Simulation summary

Calculations on IrNaS2 (R-3m, No. 166) with CAM-B3LYP yield a calculated electronic band gap of 5.03 eV.

Calculations on Pt8WMo (P4/m, No. 83) with PBEsol+DMFT yield a calculated electronic band gap of 0.00 eV.

With hybrid DFT (HSE06), we obtain for Al3In2P2Sb3 (R3m, No. 160) (under an applied pressure of 0.5 GPa) a calculated electronic band gap of 0.49 eV.

With HSE06+D3(BJ), we obtain for GeInSbSe (P3m1, No. 156) a calculated electronic band gap of 0.39 eV.

With DFT (PBEsol), we obtain for GaB2N2P (I-4m2, No. 119) (under an applied pressure of 3 GPa) a calculated electronic band gap of 0.73 eV.

With SCAN, we obtain for VMo (Fd-3m) a calculated electronic band gap of 0.00 eV.

Calculations on NaLi2F3 (Immm) with mBEEF yield a calculated electronic band gap of 8.08 eV.

With hybrid DFT (HSE06), we obtain for NaBaAgGeSe4 (I-4) (on the lattice of NaBaAgSnSe4) a calculated electronic band gap of 1.88 eV.

Calculations on ZnMgLi2As2 (P-4m2, No. 115) (superlattice, 1/1 stacking) with hybrid DFT (HSE06) yield a calculated electronic band gap of 1.81 eV.

With hybrid DFT (HSE06), we obtain for Au2GaScO6 (P2/m, No. 10) a calculated electronic band gap of 2.61 eV.

With hybrid DFT (HSE06), we obtain for Ni4ZrTiHfSb4 (I-4, No. 82) a calculated electronic band gap of 0.93 eV.

Calculations on A15 V3Ge (Pm-3n, No. 223) (under +1.2% shear between [001] and [110]) with PBEsol+DMFT yield a calculated electronic band gap of 0.00 eV. As measured, unstrained V3Ge (A15, Pm-3n) has a band gap of 0 eV (a metal, no gap).

With hybrid DFT (HSE06), we obtain for TaGeP (P4/nmm) a calculated electronic band gap of 0.00 eV.

Calculations on La2CdSiO6 (R-3, No. 148) with EV93 yield a calculated electronic band gap of 4.02 eV.

With HISS, we obtain for Cd2BeO3 (Imm2, No. 44) (constrained to the BeMg2O3 lattice) a calculated electronic band gap of 3.15 eV.

Calculations on Ti3HfSi2C6 (P3m1, No. 156) ((0001) plane strained biaxially by +1.5%) with LDA (VWN) yield a calculated electronic band gap of 0.89 eV.

Calculations on Sn4HfS10 (C2/m, No. 12) with GW (G0W0@r2SCAN) yield a calculated electronic band gap of 1.96 eV.

With LAK, we obtain for beta-Ga2O3 (C2/m, No. 12) (under an applied pressure of 15 GPa) a calculated electronic band gap of 3.87 eV. When Ga2O3 (C2/m) at ambient pressure is measured, the band gap is 4.9 eV (bulk).

Calculations on MoV2TaSe6 (R3, No. 146) (under an applied pressure of 5 GPa) with PBEsol+SOC (remark: doubtful) yield a calculated electronic band gap of 0.00 eV.

Calculations on Ge2N2O (Cmc21, No. 36) with GAM yield a calculated electronic band gap of 2.75 eV.

Calculations on Zn2MgS2Se (Imm2, No. 44) with SCAN+rVV10 yield a calculated electronic band gap of 2.68 eV.

Calculations on chalcostibite CuSbS2 (Pnma) (+1.2% uniaxial strain along [100]) with TPSSh yield a calculated electronic band gap of 1.48 eV. As measured, unstrained CuSbS2 (Pnma) has a band gap of 1.5 eV.

Calculations on SrCaHf2O6 (Imm2) with GW (G0W0@PBEsol) yield a calculated electronic band gap of 5.88 eV.

With vdW-DF-C09, we obtain for matlockite-type SrFBr (P4/nmm) a calculated electronic band gap of 5.37 eV.

With SG4, we obtain for Ca2Zn2SiGa (P-6m2, No. 187) a calculated electronic band gap of 0.00 eV.

With evGW0@PBEsol, we obtain for AlSe (Pnnm) a calculated electronic band gap of 2.54 eV.

Calculations on GaLaOSeS (P21/m, No. 11) with BEEF-vdW yield a calculated electronic band gap of 1.66 eV.

Calculations on CuLa2LiO2S2 (P-4m2, No. 115) ((100) plane strained biaxially by -0.8%) with GW (G0W0@HSE06) yield a calculated electronic band gap of 3.50 eV.

Calculations on PbHgSe2 (Pmc21, No. 26) with DFT (r2SCAN) yield a calculated electronic band gap of 1.06 eV.

With rMS-RPBEl, we obtain for ScPt2Zn (Fmmm) a calculated electronic band gap of 0.00 eV.

Calculations on Mo5Lu (P4/mmm, No. 123) (+0.5% uniaxial strain parallel to [100]) with DFT (r2SCAN) yield a calculated electronic band gap of 0.00 eV.

With hybrid DFT (HSE06), we obtain for V2WSi2 (P4/mbm) a calculated electronic band gap of 0.00 eV.